Calculated properties

* (101)-oriented AgCu4Zn5 surface in No. 123, 11.2 Å slab: HSE06 hybrid DFT electronic DOS in a window of about ±0.2 eV centered on the Fermi energy 0.225 states/eV per atom
* CoCu3 in No. 12: WC electronic DOS in a window of about ±0.2 eV centered on the Fermi energy 0.889 states/eV per atom, average vF 2.849 10⁵ m/s, spin polarisation near the Fermi level -61.38 %, maximum spin magnetic moment on a single atom 1.504 μ_B